PET-OMat-S (machine-learned potential) run on LaCu2Si2 in I4/mmm, Ga substituting for Si, 1 in 10 finished: energy of substitution = 0.35 eV
HSE06@PBE run on ordered In0.25Al0.75N in No. 156, (11-20) face, 6.4 Å thick film finished: conduction band minimum below the vacuum level = 3.64 eV